{"formula": "HgSb2S4", "sg": "C2/m", "xc": "r²SCAN", "r2SCAN high-frequency relative permittivity": 9.44}
{"formula": "orthorhombic platinum silicide (Pt5Si3)", "sg": "Pbam, no. 55", "xc": "r²SCAN", "formation energy from the elements [eV/atom]": -0.5}
{"formula": "monoclinic strontium bismuth oxide (SrBi2O4)", "sg": "C2/c, no. 15", "xc": "Meep, on r2SCAN with the gap of HSE06", "WGP extinction ratio at 193 nm [dB]": 42.0, "wire-grid transmission for the passed polarisation at 193 nm [%]": 28}
{"formula": "monoclinic SrC3I", "sg": "P21/m, no. 11", "xc": "r²SCAN", "shear modulus μ [GPa]": 41, "Young modulus [GPa]": 97}
{"formula": "tetragonal magnesium gallium phosphide (Mg3Ga2P4)", "sg": "I-42m, no. 121", "xc": "r²SCAN", "calculated band gap Eg [eV]": 1.1}
{"formula": "olivine Fe2GeS4", "xc": "HSE06", "calculated band gap Eg [eV]": 2.1, "lab value": "band gap 1.36 eV (direct)"}
{"formula": "Nb8InSb", "sg": "P4/mmm", "xc": "r²SCAN", "net magnetic moment μ [μB per atom]": 0.0}
{"formula": "tetragonal BeSiS3", "sg": "I-42d, no. 122", "xc": "r2SCAN+rVV10", "formation energy from the elements [eV/atom]": -0.9}
{"formula": "tetragonal Ga2ZnSiSb4", "sg": "I-4, no. 82", "case": "temperature: 300", "xc": "Boltzmann equation in r2SCAN+rVV10", "average lattice thermal conductivity at 300 K (r2SCAN+rVV10) [W/mK]": 23.4, "r2SCAN BTE phonon thermal conductivity κph in the direction of poorest heat conduction at 300 K [W/mK]": 21.80, "ratio of largest to smallest principal lattice thermal conductivity at 300 K from the phonon Boltzmann equation at the r²SCAN level": 1.11, "mean relative spectral width of the phonon modes at 300 K from Boltzmann transport theory at the r²SCAN level [%]": 0.54, "r2SCAN BTE coherent share of κ_lat at 300 K [%]": 0.35}
{"formula": "monoclinic YScO4", "sg": "Cm, no. 8", "case": "element: O, site: O3", "xc": "the Bethe-Salpeter equation for an X-ray absorption spectrum (on r2SCAN's bands)", "remark": "at one of O's 4 sites", "BSE absorption cross-section at the first O K-edge peak [Mb]": 5.02}
{"formula": "tetragonal molybdenum carbide (MoC)", "sg": "I41md, no. 109", "xc": "r²SCAN", "shear modulus μ [GPa]": 258, "Young modulus [GPa]": 627}
{"formula": "trigonal SrGe8O2", "sg": "P-3m1, no. 164", "case": "(10-13) face", "xc": "r²SCAN", "surface energy σ [J/m2]": 1.0}
{"formula": "monoclinic silver manganese palladium oxide (Ag4Mn3PdO6)", "sg": "C2/m, no. 12", "xc": "r²SCAN", "calculated band gap Eg [eV]": 0.0}
{"formula": "Fe4CoGa2", "sg": "R-3m", "xc": "r2SCAN, Reuss's bound at 300 K", "bulk modulus (Reuss bound) at 300 K calculated with r²SCAN [GPa]": 141.1}
{"formula": "rhombohedral ordered Sr0.5Ca0.5SnO3", "sg": "R-3, no. 148", "xc": "r²SCAN", "density [g cm⁻³]": 5.46, "formation energy with respect to competing phases [meV/atom]": 47, "cohesion energy [eV/atom]": 5.19}
{"formula": "rhombohedral titanium gallium carbide (Ti5Ga2C3)", "sg": "R-3m, no. 166", "case": "(01-12) face", "xc": "r²SCAN", "vacuum work function [eV]": 3.9}
{"formula": "tetragonal Al2BeSiN4", "sg": "I-4, no. 82", "xc": "G₀W₀@r2SCAN", "calculated lowest direct energy gap at the G0W0 level including spin–orbit interaction [eV]": 5.54, "calculated Eg,dir − Eg (G0W0+SOC) [eV]": 0.00}
{"formula": "hexagonal lanthanum tantalum oxide (LaTa3O6)", "sg": "P6322, no. 182", "case": "gap: HSE06, wavelength: 589, thickness: 500", "xc": "r2SCAN with independent particles and HSE06's gap, at 589 nm", "n at 589 nm (for ħω < direct Eg)": 2.96, "birefringence at 589 nm (if below the direct band gap)": 0.866}
{"formula": "cubic lead manganese oxide (Pb2Mn3O8)", "sg": "P213, no. 198", "xc": "r²SCAN", "volume per atom [A^3/atom]": 13}
{"formula": "LuBi3O6", "sg": "P21/c", "xc": "r²SCAN", "net magnetic moment μ [μB per atom]": 0.0}
{"formula": "hexagonal SrC6F", "sg": "P-6m2, no. 187", "xc": "r²SCAN", "electrical resistivity at 300 K [micro-ohm cm]": 7}
{"formula": "hexagonal ordered NiSb0.5As0.5", "sg": "P-6m2, no. 187", "xc": "r2SCAN+rVV10", "compression modulus [GPa]": 141}
{"formula": "monoclinic Te8Se", "sg": "C2, no. 5", "case": "(111) face", "xc": "r²SCAN", "surface energy σ [J/m2]": 0.1}
{"formula": "Zr2BeGeTe", "sg": "Pmmn", "xc": "r2SCAN+rVV10", "volume per atom [A^3/atom]": 20}
{"formula": "triclinic ZrYBaK3Sb4", "sg": "P1, no. 1", "xc": "r²SCAN", "volume per atom [A^3/atom]": 42}
{"formula": "tetragonal lithium thallium sulfide (LiTlS)", "sg": "P4/nmm, no. 129", "case": "temperature: 900, bands: hse06, carriers: electrons, doping: 19", "xc": "phonons at Γ and the response to a field (r2SCAN)", "effective polar-mode energy Epo [meV]": 21}
{"formula": "triclinic yttrium zirconium oxide (Y4Zr3O12)", "sg": "P-1, no. 2", "xc": "HSE06", "calculated Eg (direct) [eV]": 5.96, "calculated band gap in the presence of spin-orbit coupling [eV]": 5.83}
{"formula": "tetragonal calcium lanthanum copper oxide (Ca5La3Cu8O16)", "sg": "P4/mmm, no. 123", "xc": "r²SCAN", "formation energy from the elements [eV/atom]": -2.1}
{"formula": "CdAl2SiP4", "sg": "I-42m", "xc": "r²SCAN", "r2SCAN high-frequency relative permittivity": 8.41}
{"formula": "Sr4TaO6", "sg": "P4/mmm", "xc": "r²SCAN", "formation energy from the elements [eV/atom]": -3.0}
{"formula": "Ce2Ta3Nb3Se6S6", "sg": "P-62m", "xc": "HSE06", "calculated band gap Eg [eV]": 0.6}
{"formula": "tetragonal thorium tin nitride (Th2Sn5N2)", "sg": "I4/mmm, no. 139", "xc": "r2SCAN+rVV10", "degree of current spin polarization (negative when minority-spin dominated) [%]": 0.00, "r.m.s. velocity on the Fermi surface [10⁵ m/s]": 6.58, "smallest principal plasma frequency [eV]": 1.55, "ρλ [10⁻¹⁶ Ω m²]": 18.0, "ρλ figure of merit along the optimum axis [10⁻¹⁶ Ω m²]": 13.0, "resistivity–mean free path product along the least favorable axis [10⁻¹⁶ Ω m²]": 75.9}